Calculated properties

Formula, Symmetry, System, Theory, Remark, Result
m-ZrO₂, -, "(N_O + Hᵢ) complex, charge +1, spin 1/2, on the O site with 3 Zr at a mean 2.09 Å, about C1 symmetry, nucleus: Zr with 6 O at 2.10 to 2.22 Å, 1 N at 2.22 Å and 1 H at 2.38 Å, 2.22 Å from the atom with the most spin", DD-PBE0 on HSE06 geometries, this charge is never the stable one; the isotropic part lacks core polarization, Zr-91 spin-dipolar hyperfine constant A_dip (A∥ = A_iso + 2A_dip) -1.54 MHz
perovskite SrTiO3 with 1 Hf for Ti in 4 formula units, -, "(111) film at -2% biaxial strain, space group P1", DFT-PBEsol, not checked against measurements; for one orientation of the dopants, "minimum Γ-point optical phonon wavenumber (20-atom cell, without LO/TO splitting) 48 cm^-1; frequency of the highest zone-center optical mode (20 atoms per cell, no LO/TO splitting) 853 cm^-1"
isolated slab with 5 metal-atom layers built from bulk ferroelectric Pca21 HfO₂ in the (111) orientation, -, "polar axis: c, adsorbed H₂O: 6 per face, cell area: 45 Å²", r2SCAN+rVV10, not checked against measurements; some molecules are loosely bound and turn easily; sensitive to the arrangement of H; the k-mesh can miss a band edge, ionization energy at the positive polar face 4.14 eV; ionization energy (IE) at the face with negative polarization charge 7.18 eV; E_ea (positively polarised face) 0.91 eV; EA (negative polar face) 3.95 eV; calculated electronic band gap (counting any surface states) 3.23 eV
bixbyite In₂O₃, Ia3̄, "Al_In defect, charge +1, spin 1/2, on the In site with 6 O at a mean 2.19 Å, about C2 symmetry, nucleus: O with 1 Al at 1.93 Å and 2 In at 2.33 to 2.34 Å, with the most spin, mean of 2 alike", r2SCAN on HSE06 geometries, in a test radical the isotropic part was over 25% off the all-electron value, "isotropic part of the ¹⁷O hyperfine tensor -81.3 MHz; axial component of the ¹⁷O hyperfine tensor, (A∥ − A_iso)/2 -70.9 MHz"